Simulation summary

rock-salt magnesium monoxide, interstitial Fe (Fe_i) diffusion, path: the lowest for long-range travel, charge 0 | DFT (PBEsol) (remark: a rival form or path lies close; the supercell may bias an open shell's anisotropy; not checked against measurements) | minimum eigenvalue of ΔP_ij = P_ij(saddle) − ⟨P_ij(ground state)⟩, averaged over orientations, P being the elastic dipole tensor (positive for expansion): -2.8 eV | second-largest eigenvalue of the migration dipole tensor P_sad − ⟨P_gs⟩, ground state averaged over its orientations, positive sign for dilation: -2.2 eV | highest principal value of the activation elastic dipole tensor (saddle point minus orientation-averaged ground state, positive for expansion): 0.8 eV
θ-Al2O3 (space group C2/m), Be migration by the vacancy mechanism, path: the lowest for long-range travel along one line, on Al's site, paired with a vacancy of Al, charge -4 | DFT (r2SCAN) (remark: the pair may not be bound; a rival form or path lies close; not checked against measurements) | minimum eigenvalue of ΔP_ij = P_ij(saddle) − ⟨P_ij(ground state)⟩, averaged over orientations, P being the elastic dipole tensor (positive for expansion): -3.9 eV | second-largest eigenvalue of the migration dipole tensor P_sad − ⟨P_gs⟩, ground state averaged over its orientations, positive sign for dilation: -0.1 eV | highest principal value of the activation elastic dipole tensor (saddle point minus orientation-averaged ground state, positive for expansion): 24.8 eV